Simulation summary

At the GGA-PBEsol level, HfO2:Sm (6.25 cat%) in the monoclinic P21/c phase with compensating V_O on 1.56% of sites (unstressed, disorder represented by a single Hf30Sm2O63 quasirandom cell) shows an ε_r^S (static, mean) of 18.2, a smallest principal value of ε_r^S (static) of 15.3, a middle eigenvalue of the static dielectric tensor at fixed strain of 18.6 and a maximum principal value of the clamped static dielectric tensor (constant strain) of 20.5.

According to r2SCAN meta-GGA, a Ga atom (bonded to 4 O; 2.91 Å from the defect) at an O vacancy (charge +2; the missing O was bonded to 2 In and 1 Ga; nearest metals In at 2.4 Å, In at 2.5 Å, Ga at 2.9 Å, Ga at 3.0 Å and Zn at 3.1 Å) in a-InGaZnO4 at a low density of 5.53 g/cm³ (remark: such values missed their lab check; a learned potential made the glass) has a gallium-71 quadrupolar coupling C_Q of 14.1 MHz and an asymmetry parameter η of the electric field gradient tensor of 0.76.

According to LAK on r²SCAN geometries, an In atom (bonded to 5 O; 3.53 Å from the defect) at an O vacancy holding two H (charge +2; as one H on metal and a hydroxyl; the missing O was bonded to 3 In; nearest metals In at 2.1 Å, In at 2.1 Å, In at 2.3 Å, In at 3.4 Å and In at 3.6 Å) in indium zinc oxide (amorphous, 5 In per 1 Zn) (remark: such values missed their lab check, which had only other elements; a learned potential made the glass; includes a lasting rearrangement of the glass) has a ¹¹⁵In C_Q of 85 MHz.

At the transition-state theory on r²SCAN+rVV10 level, one triplet O2 molecule in compacted amorphous SiO2 (bottleneck aperture in one simulation box, ringed by 10 Si and 10 O atoms, centered 1.96 Å from the closest atom of the empty glass, 2.38 Å O-to-O closest contact) (remark: not checked against measurements; the glass is a bond-switching model; the search can miss sites where the gas takes an electron or reacts; uncertain by an order of magnitude or more; a real film may be far more permeable) shows a base-10 logarithm of the gas permeability of that cell in mol/(m·s·Pa) at 25 °C in the dilute limit of -32.2, a base-10 logarithm of the gas permeability of that cell in mol/(m·s·Pa) at 200 °C in the dilute limit of -26.0, a base-10 logarithm of the gas permeability of that cell in mol/(m·s·Pa) at 400 °C in the dilute limit of -22.8 and a base-10 logarithm of the gas permeability of that cell in mol/(m·s·Pa) at 900 °C in the dilute limit of -19.4.

At the RPBE//r²SCAN+rVV10 level, fluorinated TiO2(110) (rutile, rearranged, with terminal F and μ-F) + 1.7 adsorbed HF per nm² (in-plane supercell area: 1.15 nm2) (remark: a rebuilt layer, which a real surface needn't reach; sensitive to the slab's thickness) shows a ΔV_vac relative to the unmodified surface, referenced to the bulk-like potential in the slab interior of -0.39 eV.

According to HSE06-D3(BJ)//r²SCAN+rVV10, the reaction O-H* + HfCp(NMe2)3 → O-Hf(C5H5)(NMe2)2* + HNMe2 (HfCp(NMe2)3 = (cyclopentadienyl)tris(dimethylamido)hafnium) at a full inhibitor layer of ethanethiol (bound by EtSH + OH* → C2H5S* + H2O; 3.3 per nm²), less one molecule per cell, on amorphous HfO2 with 6.7×10¹⁴ OH/cm² (1.19 nm² periodic slab model) (remark: not checked against measurements; one patch of a glass that a learned potential made) has an energy of the separated products relative to the separated reactants of -1.44 eV.

At the r²SCAN with spin–orbit coupling + Boltzmann transport with a constant mean free path level, NaPt3O4 (Pm-3n) (r2SCAN structure) (remark: the same calculation in r2SCAN missed its lab check) shows a weak-field ordinary Hall coefficient at 295 K of -0.050 ×10⁻¹⁰ m³/C.

According to LAK on r²SCAN geometries, Ti-substituted SnO2 (P42/mnm, 2.08% of the Sn sublattice, dopant concentration 5.7×10²⁰ cm⁻³) (without spin-orbit coupling, periodic arrangement of neutral dopant atoms, undoped bulk r2SCAN cell dimensions) (remark: not checked against measurements) has an electron–dopant scattering potential (rms matrix element × cell volume) for states 0.57 Å⁻¹ apart and 1.07 eV from the band edge of 68 eV Å³.

According to ωB97M-V//ωB97X-D3(BJ), the gas-phase insertion InCl3 + SiH2 → In(SiH2Cl)Cl2 has a ΔH of reaction at 298 K of -247.4 kJ mol⁻¹, a Gibbs free energy of reaction at 100 °C and 1 bar of -195.0 kJ mol⁻¹, a Gibbs free energy of reaction at 200 °C and 1 bar of -180.3 kJ mol⁻¹, a Gibbs free energy of reaction at 300 °C and 1 bar of -165.6 kJ mol⁻¹ and a Gibbs free energy of reaction at 400 °C and 1 bar of -151.0 kJ mol⁻¹.

At the LAK level, hexagonal YRhIn (P-62m, #189) (cell and coordinates from the r²SCAN meta-GGA) shows a ρ₀λ product along a (constant mean free path approximation) of 25.8 ×10⁻¹⁶ Ω m², a (ρ₀λ)_c, constant mean free path of 12.3 ×10⁻¹⁶ Ω m² and a resistivity scaling figure of merit ρλ (constant-λ approximation, from orientation-averaged σ) of 18.9 ×10⁻¹⁶ Ω m².

According to r2SCAN meta-GGA, an extra Co atom in borosilicate glass with four B to 15 Si (charge +1, mean over cells' lowest sites) (remark: this method missed its lab check; the glass is a bond-switching model) has a d_NN of Co of 1.98 Å.

According to r²SCAN+rVV10 with spin–orbit coupling, Ir_Pd in free-standing monolayer penta-PdS2 (remark: such values missed their lab check) has a charge-state transition level (0/+) referenced to the VBM of -0.32 eV, a charge-state transition level (0/+) under the CBM of 1.74 eV, an ε(+1/0) vs. vacuum of -6.07 eV, a charge-state transition level (−/0) referenced to the VBM of 1.17 eV, a charge-state transition level (−/0) under the CBM of 0.24 eV and an ε(0/-1) vs. vacuum of -4.57 eV.